Computed values

We ran DFT (r2SCAN) on the Ba-Ga-Au compound BaGa₂Au₃ (space group P3̄m1, trigonal) and found that its calculated density is 10.71 g/cm3, its average distance from each atom to its closest neighbor is 2.803 Å, its cell length a is 4.490 Å, its lattice parameter c is 7.709 Å, its average bond length from Ga to its 7 closest atoms is 2.768 Å and its average bond length from Au to its 7 closest atoms is 2.841 Å.
When MgZnO₂ (magnesium zinc oxide) (space group R3̄m, rhombohedral) is calculated with DFT (r2SCAN), the formation enthalpy is -2.30 eV/atom.
When the (110) surface of diamond-cubic Ge (space group Fd-3m) (10.1 Å film, hydrogen-capped) is calculated with DFT-PBE, the VBM depth below vacuum is 4.36 eV.
When a Bi-on-S substitution (site 3 of 6) in PdZrWS₆ (palladium zirconium tungsten sulfide) (space group Cm, monoclinic) (site fraction 1/18) is calculated with PBE+D3(BJ), the substitutional energy is 1.05 eV.
We ran LAK on a neutral S monovacancy (next to 3 Hf) in a sheet of Hf₂SnS₆ (hafnium tin sulfide) (cell size N_atoms = 27) and found that its WF is 5.05 eV.
When PtPd₃Ge₂Si₂ (space group Pm, monoclinic) is calculated with DFT-PBEsol, the theoretical band gap E_g is 0.00 eV.
When SnPtS₄ (tin platinum sulfide) (space group C2/m, monoclinic) is calculated with MS2 (remark: doubtful: it includes the strain energy of another functional's geometry), the formation enthalpy is -0.42 eV/atom.
When MoSiC₂ (space group P3m1, trigonal) is calculated with DFT-PBEsol, the cell length a is 3.096 Å and the lattice parameter c is 10.98 Å.